DFT results

r2SCAN run on CoAl on 6H-SiC(0001) finished: specific interface energy γi = 1.67 J/m^2
r2SCAN run on film of Ti3Au on 3C-SiC(110) finished: specific interface energy γi = 0.90 J/m^2